## bilayer of SnSSe (S-Sn-Se from the bottom) on GaSe midway between AbbA BaC and AbbA CbA stacking, stacking notation starts at the bottom, capitals mark anions, common in-plane lattice imposed on the layers
r2SCAN+rVV10 results
remark: not checked against measurements
stacking energy relative to AbbA BaC: 15.32 meV per unit cell
vertical separation between the closest atomic planes of neighboring layers: 3.277 angstrom
ΔV (top vacuum − bottom vacuum): 231.6 mV

## bilayer of HfSSe (Se-Hf-S from the bottom) on GaSe with its upper layer shifted 5/6 of the cell's long diagonal from AbbA AcB stacking, letters from the bottom, anions uppercase, strained to a common lattice, AbbA BaC reached at 1/3
r2SCAN+rVV10 results
remark: not checked against measurements
stacking energy relative to AbbA BaC: 35.79 meV per unit cell
vertical separation between the closest atomic planes of neighboring layers: 3.571 angstrom
ΔV (top vacuum − bottom vacuum): -12.6 mV